| compound | space group | experiment | theory | formation energy [eV/atom] |
|---|---|---|---|---|
| Nb2O5 | Pmmn | Nb2O5 (phase not stated): formation enthalpy = -454.7 kcal/mol (298 K) | LDA | -3.0 |